Simulation summary

Formula, System, Functional, Gallium–carbon bond length [Å], Gallium–chlorine bond length [Å], Interatomic distance of the Ga-O bond (adsorbate to substrate) [Å], Height relative to the topmost heavy atom of the surface before adsorption [Å]
α-cristobalite SiO₂(101) surface with 4.9 single silanol groups per nm², "Ga atom (bonded to 2 C and Cl, and to O of the surface) of intact adsorbed GaMe2Cl, surface coverage 0.61 nm⁻²", r²SCAN+rVV10, 1.94, 2.28, 2.13, 1.6